Calculated properties

compound	space group	case	functional	vacuum work function [eV]
nickel aluminum phosphide Ni₂AlP	P2₁/c	(010) face, slab thickness = 13.6 Å	r2SCAN+rVV10	4.80